DFT results

With r2SCAN+SOC, we obtain for electrons in Ag6SiO4(SeO4) in I41/amd (remark: The undoped crystal's own electrons and holes change the coefficient by 10 μV/K or more up to 10¹⁹ per cm³ at 300 K, up to 10²⁰ at 600 K and up to 10²⁰ at 900 K, and the second set's often at heavier doping and lower temperature too. Those values hang on the gap, and on giving electrons and holes the same relaxation time. r2SCAN can close a real gap. HSE06 gives these bands a gap of 0.81 eV) a Seebeck coefficient at 600 K and a carrier concentration of 1e+18 cm⁻³ of -59 μV/K, a Seebeck coefficient at 600 K and a carrier concentration of 1e+19 cm⁻³ of -69 μV/K, a Seebeck coefficient at 600 K and a carrier concentration of 1e+20 cm⁻³ of -112 μV/K and a Seebeck coefficient at 600 K and a carrier concentration of 1e+21 cm⁻³ of -42 μV/K.
Calculations on holes in SrZrSi3O9 in P-6c2 with HSE06+SOC yield a Seebeck coefficient at 600 K and a carrier concentration of 1e+18 cm⁻³ of 764 μV/K, a Seebeck coefficient at 600 K and a carrier concentration of 1e+19 cm⁻³ of 566 μV/K, a Seebeck coefficient at 600 K and a carrier concentration of 1e+20 cm⁻³ of 368 μV/K and a Seebeck coefficient at 600 K and a carrier concentration of 1e+21 cm⁻³ of 172 μV/K.
With HSE06+SOC, we obtain for holes in Ba3Nb2O2(PO4)4 in P-1 a Seebeck coefficient at 600 K and a carrier concentration of 1e+18 cm⁻³ of 710 μV/K, a Seebeck coefficient at 600 K and a carrier concentration of 1e+19 cm⁻³ of 511 μV/K, a Seebeck coefficient at 600 K and a carrier concentration of 1e+20 cm⁻³ of 313 μV/K and a Seebeck coefficient at 600 K and a carrier concentration of 1e+21 cm⁻³ of 120 μV/K.
Calculations on holes in huntite-type YSc3(BO3)4 with HSE06+SOC yield a Seebeck coefficient at 600 K and a carrier concentration of 1e+18 cm⁻³ of 768 μV/K, a Seebeck coefficient at 600 K and a carrier concentration of 1e+19 cm⁻³ of 570 μV/K, a Seebeck coefficient at 600 K and a carrier concentration of 1e+20 cm⁻³ of 373 μV/K and a Seebeck coefficient at 600 K and a carrier concentration of 1e+21 cm⁻³ of 184 μV/K.
With HSE06+SOC, we obtain for holes in calcium pyroniobate in Cmc21 a Seebeck coefficient at 600 K and a carrier concentration of 1e+18 cm⁻³ of 743 μV/K, a Seebeck coefficient at 600 K and a carrier concentration of 1e+19 cm⁻³ of 544 μV/K, a Seebeck coefficient at 600 K and a carrier concentration of 1e+20 cm⁻³ of 346 μV/K and a Seebeck coefficient at 600 K and a carrier concentration of 1e+21 cm⁻³ of 153 μV/K.
Calculations on n-type carriers in ZnPdPt2O6 in Cmmm with r2SCAN+SOC (remark: The undoped crystal's own electrons and holes change the coefficient by 10 μV/K or more up to 10¹⁹ per cm³ at 900 K, and the second set's often at heavier doping and lower temperature too. Those values, of which some even have their sign reversed, hang on the gap, and on giving electrons and holes the same relaxation time. r2SCAN usually makes a gap too narrow. HSE06 gives these bands a gap of 2.18 eV) yield a Seebeck coefficient at 600 K and a carrier concentration of 1e+18 cm⁻³ of -772 μV/K, a Seebeck coefficient at 600 K and a carrier concentration of 1e+19 cm⁻³ of -580 μV/K, a Seebeck coefficient at 600 K and a carrier concentration of 1e+20 cm⁻³ of -382 μV/K and a Seebeck coefficient at 600 K and a carrier concentration of 1e+21 cm⁻³ of -192 μV/K.
With r2SCAN+SOC, we obtain for n-type carriers in alpha-cristobalite silicon(IV) oxide in P41212 a Seebeck coefficient at 600 K and a carrier concentration of 1e+18 cm⁻³ of -503 μV/K, a Seebeck coefficient at 600 K and a carrier concentration of 1e+19 cm⁻³ of -307 μV/K and a Seebeck coefficient at 600 K and a carrier concentration of 1e+20 cm⁻³ of -131 μV/K.
Calculations on n-type carriers in Ca2AgTaO6 in P21/m with r2SCAN+SOC (remark: The undoped crystal's own electrons and holes change the coefficient by 10 μV/K or more up to 10¹⁸ per cm³ at 600 K and up to 10¹⁹ at 900 K, and the second set's often at heavier doping and lower temperature too. Those values hang on the gap, and on giving electrons and holes the same relaxation time. r2SCAN usually makes a gap too narrow. HSE06 gives these bands a gap of 1.67 eV) yield a Seebeck coefficient at 600 K and a carrier concentration of 1e+18 cm⁻³ of -647 μV/K, a Seebeck coefficient at 600 K and a carrier concentration of 1e+19 cm⁻³ of -482 μV/K, a Seebeck coefficient at 600 K and a carrier concentration of 1e+20 cm⁻³ of -289 μV/K and a Seebeck coefficient at 600 K and a carrier concentration of 1e+21 cm⁻³ of -125 μV/K.
With r2SCAN+SOC, we obtain for electrons in InAlN2 in I-42d a Seebeck coefficient at 600 K and a carrier concentration of 1e+18 cm⁻³ of -382 μV/K, a Seebeck coefficient at 600 K and a carrier concentration of 1e+19 cm⁻³ of -195 μV/K and a Seebeck coefficient at 600 K and a carrier concentration of 1e+20 cm⁻³ of -64 μV/K.
Calculations on holes in vimsite (calcium metaborate dihydrate) with HSE06+SOC yield a Seebeck coefficient at 600 K and a carrier concentration of 1e+18 cm⁻³ of 793 μV/K, a Seebeck coefficient at 600 K and a carrier concentration of 1e+19 cm⁻³ of 595 μV/K, a Seebeck coefficient at 600 K and a carrier concentration of 1e+20 cm⁻³ of 397 μV/K and a Seebeck coefficient at 600 K and a carrier concentration of 1e+21 cm⁻³ of 204 μV/K.
With r2SCAN+SOC, we obtain for n-type carriers in BaSrTe4 in P4/nbm (remark: The undoped crystal's own electrons and holes change the coefficient by 10 μV/K or more up to 10¹⁸ per cm³ at 600 K and up to 10¹⁹ at 900 K, and the second set's often at heavier doping and lower temperature too. Those values hang on the gap, and on giving electrons and holes the same relaxation time. r2SCAN usually makes a gap too narrow. HSE06 gives these bands a gap of 0.94 eV) a Seebeck coefficient at 600 K and a carrier concentration of 1e+18 cm⁻³ of -588 μV/K, a Seebeck coefficient at 600 K and a carrier concentration of 1e+19 cm⁻³ of -509 μV/K, a Seebeck coefficient at 600 K and a carrier concentration of 1e+20 cm⁻³ of -316 μV/K and a Seebeck coefficient at 600 K and a carrier concentration of 1e+21 cm⁻³ of -147 μV/K.
With HSE06+SOC, we obtain for n-type carriers in KCuHfS3 in Cmcm a Seebeck coefficient at 600 K and a carrier concentration of 1e+18 cm⁻³ of -666 μV/K, a Seebeck coefficient at 600 K and a carrier concentration of 1e+19 cm⁻³ of -468 μV/K, a Seebeck coefficient at 600 K and a carrier concentration of 1e+20 cm⁻³ of -274 μV/K and a Seebeck coefficient at 600 K and a carrier concentration of 1e+21 cm⁻³ of -94 μV/K.
Calculations on holes in LiMg(NH3)2(BH4)3 in P63/m with r2SCAN+SOC yield a Seebeck coefficient at 600 K and a carrier concentration of 1e+18 cm⁻³ of 794 μV/K, a Seebeck coefficient at 600 K and a carrier concentration of 1e+19 cm⁻³ of 596 μV/K, a Seebeck coefficient at 600 K and a carrier concentration of 1e+20 cm⁻³ of 399 μV/K and a Seebeck coefficient at 600 K and a carrier concentration of 1e+21 cm⁻³ of 210 μV/K.
Calculations on holes in Ca2(PO4)Cl in Pbcm with HSE06+SOC yield a Seebeck coefficient at 600 K and a carrier concentration of 1e+18 cm⁻³ of 748 μV/K, a Seebeck coefficient at 600 K and a carrier concentration of 1e+19 cm⁻³ of 550 μV/K, a Seebeck coefficient at 600 K and a carrier concentration of 1e+20 cm⁻³ of 351 μV/K and a Seebeck coefficient at 600 K and a carrier concentration of 1e+21 cm⁻³ of 149 μV/K.
Calculations on n-type carriers in TlSmSe2 in R-3m with HSE06 yield a Seebeck coefficient at 600 K and a carrier concentration of 1e+18 cm⁻³ of -695 μV/K, a Seebeck coefficient at 600 K and a carrier concentration of 1e+19 cm⁻³ of -497 μV/K, a Seebeck coefficient at 600 K and a carrier concentration of 1e+20 cm⁻³ of -301 μV/K and a Seebeck coefficient at 600 K and a carrier concentration of 1e+21 cm⁻³ of -118 μV/K.
With HSE06+SOC, we obtain for electrons in Hg3AsS4Cl in P63mc a Seebeck coefficient at 600 K and a carrier concentration of 1e+18 cm⁻³ of -512 μV/K, a Seebeck coefficient at 600 K and a carrier concentration of 1e+19 cm⁻³ of -315 μV/K and a Seebeck coefficient at 600 K and a carrier concentration of 1e+20 cm⁻³ of -130 μV/K.
With r2SCAN+SOC, we obtain for holes in beta-tungsten diphosphide (remark: The undoped crystal's own electrons and holes change the coefficient by 10 μV/K or more up to 10²¹ per cm³ at 300 K, up to 10²¹ at 600 K and up to 10²¹ at 900 K, and the second set's often at heavier doping and lower temperature too. Those values hang on the overlap, and on giving electrons and holes the same relaxation time. r2SCAN can close a real gap. HSE06 gives these bands no gap) a Seebeck coefficient at 600 K and a carrier concentration of 1e+18 cm⁻³ of 1 μV/K, a Seebeck coefficient at 600 K and a carrier concentration of 1e+19 cm⁻³ of 1 μV/K, a Seebeck coefficient at 600 K and a carrier concentration of 1e+20 cm⁻³ of 2 μV/K and a Seebeck coefficient at 600 K and a carrier concentration of 1e+21 cm⁻³ of 2 μV/K.
Calculations on holes in Ge2AsS2 in C2/m with HSE06+SOC yield a Seebeck coefficient at 600 K and a carrier concentration of 1e+18 cm⁻³ of 10 μV/K, a Seebeck coefficient at 600 K and a carrier concentration of 1e+19 cm⁻³ of 10 μV/K, a Seebeck coefficient at 600 K and a carrier concentration of 1e+20 cm⁻³ of 9 μV/K and a Seebeck coefficient at 600 K and a carrier concentration of 1e+21 cm⁻³ of 4 μV/K.
With HSE06+SOC, we obtain for n-type carriers in BaGa2SiS6 in P1 a Seebeck coefficient at 600 K and a carrier concentration of 1e+18 cm⁻³ of -509 μV/K, a Seebeck coefficient at 600 K and a carrier concentration of 1e+19 cm⁻³ of -314 μV/K, a Seebeck coefficient at 600 K and a carrier concentration of 1e+20 cm⁻³ of -150 μV/K and a Seebeck coefficient at 600 K and a carrier concentration of 1e+21 cm⁻³ of -74 μV/K.
Calculations on n-type carriers in La3Ge3Cl2 in C2/m with r2SCAN+SOC (remark: The undoped crystal's own electrons and holes change the coefficient by 10 μV/K or more up to 10²¹ per cm³ at 300 K, up to 10²¹ at 600 K and up to 10²¹ at 900 K, and the second set's often at heavier doping and lower temperature too. Those values hang on the overlap, and on giving electrons and holes the same relaxation time. r2SCAN can close a real gap. HSE06 gives these bands no gap) yield a Seebeck coefficient at 600 K and a carrier concentration of 1e+18 cm⁻³ of -20 μV/K, a Seebeck coefficient at 600 K and a carrier concentration of 1e+19 cm⁻³ of -20 μV/K, a Seebeck coefficient at 600 K and a carrier concentration of 1e+20 cm⁻³ of -20 μV/K and a Seebeck coefficient at 600 K and a carrier concentration of 1e+21 cm⁻³ of -16 μV/K.
With r2SCAN+SOC, we obtain for holes in NbIrGe in Pnma (remark: The undoped crystal's own electrons and holes change the coefficient by 10 μV/K or more up to 10²¹ per cm³ at 300 K, up to 10²¹ at 600 K and up to 10²¹ at 900 K, and the second set's often at heavier doping and lower temperature too. Those values, of which some even have their sign reversed, hang on the overlap, and on giving electrons and holes the same relaxation time) a Seebeck coefficient at 600 K and a carrier concentration of 1e+18 cm⁻³ of -1 μV/K, a Seebeck coefficient at 600 K and a carrier concentration of 1e+19 cm⁻³ of -1 μV/K, a Seebeck coefficient at 600 K and a carrier concentration of 1e+20 cm⁻³ of -1 μV/K and a Seebeck coefficient at 600 K and a carrier concentration of 1e+21 cm⁻³ of 4 μV/K.
With HSE06+SOC, we obtain for n-type carriers in MgCdTe2 in P3m1 a Seebeck coefficient at 600 K and a carrier concentration of 1e+18 cm⁻³ of -338 μV/K, a Seebeck coefficient at 600 K and a carrier concentration of 1e+19 cm⁻³ of -157 μV/K and a Seebeck coefficient at 600 K and a carrier concentration of 1e+20 cm⁻³ of -48 μV/K.
With HSE06+SOC, we obtain for holes in AuTe2I in Pmma a Seebeck coefficient at 600 K and a carrier concentration of 1e+18 cm⁻³ of 14 μV/K, a Seebeck coefficient at 600 K and a carrier concentration of 1e+19 cm⁻³ of 17 μV/K, a Seebeck coefficient at 600 K and a carrier concentration of 1e+20 cm⁻³ of 37 μV/K and a Seebeck coefficient at 600 K and a carrier concentration of 1e+21 cm⁻³ of 33 μV/K.
Calculations on holes in Ca2GaGeP in P21/m with HSE06+SOC yield a Seebeck coefficient at 600 K and a carrier concentration of 1e+18 cm⁻³ of 178 μV/K, a Seebeck coefficient at 600 K and a carrier concentration of 1e+19 cm⁻³ of 244 μV/K and a Seebeck coefficient at 600 K and a carrier concentration of 1e+20 cm⁻³ of 103 μV/K.